Simulation summary

## LiCoNi (space group P-3m1)
r²SCAN results
remark: the magnetic order is undecided
largest atomic moment: 1.92 μB
magnetisation: 0.00 T
size of the spin polarisation at Fermi level: 0.00 %
lead of parallel spins over the best other order: 0.0 meV per magnetic atom

## Li<sub>2</sub>Ga<sub>2</sub>SiTe<sub>2</sub>S<sub>4</sub> (space group I-42d, #122)
r²SCAN results
formation energy: -0.89 eV per atom

## NaBa<sub>2</sub>Y<sub>3</sub>Ag<sub>3</sub>Te<sub>9</sub>(0 1 0) surface (space group Cmcm, #63)
r²SCAN results
surface energy: 0.33 J/m²

## Cu<sub>2</sub>ZnSiTe<sub>2</sub>Se<sub>2</sub> (space group C2, #5)
DD-r2SCANH with spin-orbit coupling results
excess of the least direct gap over the band gap by DD-r2SCANH: 0.00 eV